Calculated properties

formula, system, functional, WBI_min(Ru–O_oxo), greatest Wiberg BO of any Ru–oxo bond, Ru-OH bond order (Wiberg), Wiberg index of the ruthenium–water bond
aqueous [RuO3(OH)(H2O)], "trigonal bipyramidal, doublet", ωB97M-V/SMD//B3LYP-D4 with no outer waters, 1.30, 1.39, 0.68, 0.17